Calculated properties

Compound, Symmetry, Theory, Result
Pb5SSe4, R3m, hybrid DFT (HSE06), formation energy per atom -0.4 eV per atom
Ta2WMoN4, Pmm2, WC, electronic DOS in a window of about ±0.2 eV centered on the Fermi energy 0.392 states/eV per atom
MgTlInSnS4, I222, AK13, ⟨ε∞⟩ 5.788; polarization-averaged long-wavelength refractive index 2.406
layered LiRhO2, -, ωB97X, computed E_gap 8.8 eV